Computed values

## cubic tellurium trioxide (Im-3)
DD-RSH-CAM with spin-orbit coupling results
theoretical excess of the smallest direct bandgap over the fundamental bandgap at the DD-RSH-CAM level: 0.07 eV

## monoclinic LaY2BiTa2O12 (C2/c)
DD-RSH-CAM with spin-orbit coupling results
theoretical excess of the smallest direct bandgap over the fundamental bandgap at the DD-RSH-CAM level: 0.00 eV

## KTaO3 (Fd-3m)
DD-RSH-CAM with spin-orbit coupling results
theoretical excess of the smallest direct bandgap over the fundamental bandgap at the DD-RSH-CAM level: 0.25 eV

## YScO3 (R-3)
DD-RSH-CAM with spin-orbit coupling results
theoretical excess of the smallest direct bandgap over the fundamental bandgap at the DD-RSH-CAM level: 0.05 eV